## Ni2AuCd (space group P4/mmm), -1% uniaxial strain along [100]
PBEsol+DMFT results
largest long-lived d-shell local moment in the paramagnetic state: 0.234 μ_B
largest instantaneous d-shell moment m_inst: 0.964 μ_B
quasiparticle mass enhancement factor m*/m_b: 1.966

## beta-MoGe2 (space group I4/mmm)
PBEsol+DMFT results
largest long-lived d-shell local moment in the paramagnetic state: 0.000 μ_B
largest instantaneous d-shell moment m_inst: 1.712 μ_B
quasiparticle mass enhancement factor m*/m_b: 1.070

## Ta2FeCoPt4 (space group Cmmm)
PBEsol+DMFT results
largest long-lived d-shell local moment in the paramagnetic state: 2.146 μ_B
largest instantaneous d-shell moment m_inst: 2.488 μ_B

## W2VHf (space group Cmmm, No. 65)
PBEsol+DMFT results
largest long-lived d-shell local moment in the paramagnetic state: 0.202 μ_B
largest instantaneous d-shell moment m_inst: 1.819 μ_B
quasiparticle mass enhancement factor m*/m_b: 1.083

## Heusler NbCo2Al (space group Fm-3m), +0.8% biaxial strain in the (001) plane
PBEsol+DMFT results
largest long-lived d-shell local moment in the paramagnetic state: 0.589 μ_B
largest instantaneous d-shell moment m_inst: 1.711 μ_B
quasiparticle mass enhancement factor m*/m_b: 2.118

## RhB (space group P-6m2)
PBEsol+DMFT results
largest long-lived d-shell local moment in the paramagnetic state: 0.007 μ_B
largest instantaneous d-shell moment m_inst: 1.276 μ_B
quasiparticle mass enhancement factor m*/m_b: 1.066

## Ga4Co3Mn (space group P4/mmm, No. 123)
PBEsol+DMFT results
largest long-lived d-shell local moment in the paramagnetic state: 2.757 μ_B
largest instantaneous d-shell moment m_inst: 3.119 μ_B

## W2V2CN3 (space group Cmmm), on the lattice of Ti2V2CN3
PBEsol+DMFT results
largest long-lived d-shell local moment in the paramagnetic state: 0.455 μ_B
largest instantaneous d-shell moment m_inst: 1.816 μ_B
quasiparticle mass enhancement factor m*/m_b: 1.388